Computed values

amorphous HfO2 surface with an OH density of 6.7 nm⁻², reaction O-H* + Hf(NMe2)4 → O-Hf(NMe2)3* + HNMe2 (Hf(NMe2)4 = tetrakis(dimethylamido)hafnium) at a full inhibitor layer of 1,2-ethanedithiol (bound by ethanedithiol + OH* → C2H5S2* + H2O; 3.3 per nm²), lateral cell area: 1.19 nm² by rev-vdW-DF2//r²SCAN+rVV10 (remark: not checked against measurements; a surface atom is drawn up, over an unknown barrier; one patch of a glass that a learned potential made) -> reaction energy from the separated reactants to the adsorbed products -0.81 eV, ΔE_rxn (separated reactants → separated products) -0.01 eV